1. Cd3Zn3Se2Te4 (P3m1, No. 156), Mn_Zn center (site 2 of 3), 1/9 substitution: r²SCAN substitutional energy -0.08 eV
2. MgLaSn intermetallic (P31m, No. 157), Sn_i^0 center, supercell of 27 atoms: r2SCAN+D3(BJ)-ATM+SOC mean density of states in a window of roughly ±0.4 eV centred on E_F 0.530 states/eV per atom